r²SCAN on HSE06 geometries run on beta-Si3N4 (P63/m), Rh on Si's site, charge -1, spin 1, about C1 symmetry, nucleus: Si with 4 N at 1.66 to 1.76 Å, 2.91 Å from the atom with the most spin (remark: the isotropic part lacks core polarization) finished: isotropic hyperfine constant a(²⁹Si) = -3.82 MHz, ²⁹Si anisotropic hyperfine parameter b (with A∥ = a + 2b) = 0.52 MHz
DD-PBE0 on HSE06 geometries run on HfSiO4 (I41/amd), Co on Hf's site, charge -1, spin 2, about C2v symmetry, nucleus: Si with 4 O at 1.63 to 1.64 Å, 3.61 Å from the atom with the most spin, mean of 2 alike (remark: the isotropic part lacks core polarization) finished: isotropic hyperfine constant a(²⁹Si) = -3.34 MHz, ²⁹Si anisotropic hyperfine parameter b (with A∥ = a + 2b) = -0.79 MHz
PBEsol on HSE06 geometries run on disilicon dinitride oxide (Cmc2_1), chromium atom occupying a silicon lattice site (Cr(Si)), charge +1, spin 1/2, about C1 symmetry, nucleus: Si with 1 O at 1.61 Å and 3 N at 1.71 to 1.75 Å, 3.12 Å from the atom with the most spin (remark: the isotropic part lacks core polarization) finished: isotropic hyperfine constant a(²⁹Si) = -23.8 MHz, ²⁹Si anisotropic hyperfine parameter b (with A∥ = a + 2b) = -1.83 MHz
PBEsol on HSE06 geometries run on hafnia (Pca2_1), silicon atom occupying a hafnium lattice site complexed with a silicon atom occupying a hafnium lattice site (Si(Hf)–Si(Hf)), charge -1, spin 1/2, about C1 symmetry, nucleus: Si with 3 O at 1.65 to 1.69 Å, part of the defect and with the most spin (remark: this charge is never the stable one; the electron may be partly the host's own; the isotropic part lacks core polarization) finished: isotropic hyperfine constant a(²⁹Si) = -1415 MHz, ²⁹Si anisotropic hyperfine parameter b (with A∥ = a + 2b) = -54.2 MHz
r²SCAN on HSE06 geometries run on c-silicon, substitutional gold impurity complexed with interstitial chromium (Au(Si)–Cr(i)), charge -1, spin 2, about Cs symmetry, nucleus: Si with 4 Si at 2.32 to 2.42 Å and 1 Cr at 2.51 Å, 2.51 Å from the atom with the most spin (remark: sensitive to the k-mesh; the isotropic part lacks core polarization) finished: isotropic hyperfine constant a(²⁹Si) = 10.0 MHz, ²⁹Si anisotropic hyperfine parameter b (with A∥ = a + 2b) = 1.18 MHz
r²SCAN on HSE06 geometries run on quartz (silica) (P3_221), technetium atom occupying a silicon lattice site (Tc(Si)), charge +1, spin 1, about C2 symmetry, nucleus: Si with 4 O at 1.59 to 1.67 Å, 3.21 Å from the atom with the most spin, mean of 2 alike (remark: the isotropic part lacks core polarization) finished: isotropic hyperfine constant a(²⁹Si) = -8.57 MHz, ²⁹Si anisotropic hyperfine parameter b (with A∥ = a + 2b) = -1.07 MHz
DD-PBE0 on HSE06 geometries run on 4H-silicon carbide, gold atom occupying a silicon lattice site (Au(Si)), 4H polytype, charge 0, spin 3/2, on the hexagonal site of Si, about C3v symmetry, nucleus: Si with 4 C at 1.85 to 1.89 Å, 3.11 Å from the atom with the most spin, mean of 6 alike (remark: the isotropic part lacks core polarization) finished: isotropic hyperfine constant a(²⁹Si) = 3.01 MHz, ²⁹Si anisotropic hyperfine parameter b (with A∥ = a + 2b) = -0.33 MHz
DD-PBE0 on HSE06 geometries run on zircon-type ZrSiO4, vacant oxygen site complexed with a vacant oxygen site (Va(O)–Va(O)), charge -1, spin 1/2, about C2 symmetry, nucleus: Si with 3 O at 1.68 to 1.69 Å, 3.32 Å from the atom with the most spin, mean of 2 alike (remark: this charge is never the stable one; the isotropic part lacks core polarization) finished: isotropic hyperfine constant a(²⁹Si) = 44.0 MHz, ²⁹Si anisotropic hyperfine parameter b (with A∥ = a + 2b) = 1.51 MHz
r²SCAN on HSE06 geometries run on alpha-aluminum oxide (R-3c), hafnium atom occupying an aluminum lattice site complexed with a silicon atom occupying an aluminum lattice site (Hf(Al)–Si(Al)), charge +1, spin 1/2, about C3 symmetry, nucleus: Si with 3 O at 1.68 Å, part of the defect and with the most spin (remark: this charge is never the stable one; the isotropic part lacks core polarization) finished: isotropic hyperfine constant a(²⁹Si) = -1329 MHz, ²⁹Si anisotropic hyperfine parameter b (with A∥ = a + 2b) = -48.3 MHz
DD-PBE0 on HSE06 geometries run on zinc blende gallium arsenide, silicon atom occupying an arsenic lattice site complexed with a vacant arsenic site (Si(As)–Va(As)), charge -1, spin 1/2, about C1 symmetry, nucleus: Si with 4 Ga at 2.35 to 2.41 Å, part of the defect, 4.6 Å from the atom with the most spin (remark: this charge is never the stable one; the isotropic part lacks core polarization) finished: isotropic hyperfine constant a(²⁹Si) = 0.17 MHz, ²⁹Si anisotropic hyperfine parameter b (with A∥ = a + 2b) = -0.39 MHz